First-principles data

Formula; System; Functional; Remark; log10 of the equilibrium fractional coverage by the intact molecule at 250 °C, ignoring reactions
amorphous HfO2 surface with an OH density of 6.7 nm⁻²; "HfCl4 adsorbed on a full inhibitor layer of phenylphosphonic acid (bound by PhPO3H2 + OH* → PC6H5O3* + H* + H2O; 3.3 per nm²), less one molecule per cell,, lateral cell area 1.19 nm², under 10 Pa of gas"; transition-state theory on r²SCAN+rVV10; "not checked against measurements; one patch of a glass that a learned potential made; with estimated vibrations"; -0.1